Compound, Symmetry, Theory, Highest zone-centre vibrational wavenumber excluding the longitudinal-optical (LO) shift [cm⁻¹], Minimum optical vibrational frequency [cm⁻¹], Cs vibrational wavenumber (in phase with its own images) [cm⁻¹]
tetragonal cesium cadmium arsenide (CsCd2As4), I4/mmm, r²SCAN, 230, 26, 40